Crystal	Symmetry	Method	Remark	Result
ordered Mg0.2Hg0.4Zn0.4S	No. 119	PET-MAD-S 1.6 (machine-learned potential)	-	arithmetic mean of the Voigt and Reuss shear moduli 20.68 GPa; aggregate Young's modulus Y (VRH) 55.95 GPa; elastic stiffness coefficient c11 97.10 GPa; elastic stiffness coefficient c12 34.49 GPa; elastic stiffness coefficient c13 55.54 GPa; elastic stiffness coefficient c33 83.76 GPa
RuWO5	No. 38	GGA-PBEsol	-	lowest zone-centre optic mode frequency (negative when imaginary) 65.33 cm^-1
NiCuIn4	No. 123	r2SCAN meta-GGA	without LO-TO splitting	highest-frequency Γ mode without LO–TO splitting 192 cm^-1
ZnGa3	I4/mmm	GGA-PBEsol	-	formation energy per atom 0.0 eV/atom